When HfCo4As2 [P4_2/mnm, no. 136] is calculated with DFT-HSE06, the calculated band gap is 0.00 eV. We ran HSEsol+SOC on the (11-20) face of BaCaAu2As2 [P-3m1, no. 164] (thickness t = 4.5 Å) and found that its calculated band gap is 1.11 eV. We ran DFT-PBEsol on the (110) face of Co2Ni [I4/mmm, no. 139] (thickness t = 5.2 Å) and found that its calculated band gap is 0.00 eV. When the (010) face of MgYRh [Pnma, no. 62] (thickness t = 8.1 Å) is calculated with DFT-PBEsol, the calculated band gap is 0.00 eV. When In4GaScN6 [Pmm2, no. 25] is calculated with DFT-HSE06, the calculated band gap is 1.52 eV. We ran DFT-HSE06 on Sr2Cu2HfSe5 [C2/m, no. 12] and found that its calculated band gap is 0.82 eV. We ran DFT-HSE06 on the (11-20) face of ZrV3C4 [R-3m, no. 166] (thickness t = 7.5 Å) and found that its calculated band gap is 0.00 eV. When the (100) face of Ni3Ge [I4/mmm, no. 139] (thickness t = 9.0 Å) is calculated with DFT (LDA), the calculated band gap is 0.00 eV. When the (100) face of Ag2InBS4 [I-4, no. 82] (thickness t = 8.3 Å) is calculated with DFT-HSE06, the calculated band gap is 2.19 eV. When the (001) face of Ag4Cu [C2/c, no. 15] (thickness t = 9.2 Å) is calculated with DFT (LDA), the calculated band gap is 0.00 eV. When the (0001) face of Fe2Ni7 [P-31m, no. 162] (thickness t = 18.1 Å) is calculated with DFT-r2SCAN, the calculated band gap is 0.00 eV. We ran DFT-r2SCAN on the (100) surface of Ga4Al2AsSb5 [C2] (19.2 Å film) and found that its calculated band gap is 0.75 eV. We ran r²SCAN+SOC on the (11-20) face of BaSrPt2Ga2 [P-3m1, no. 164] (thickness t = 8.7 Å) and found that its calculated band gap is 0.00 eV. We ran HLE17 on NbPt2Se2STe3 [Cm, no. 8] and found that its calculated band gap is 0.00 eV. We ran DFT-PBEsol on Nb2Co3Sn [P6_3/mmc, no. 194] and found that its calculated band gap is 0.00 eV. When the (11-20) face of RaCd2P2 [P-3m1, no. 164] (thickness t = 8.8 Å) is calculated with N12-SX, the calculated band gap is 1.31 eV.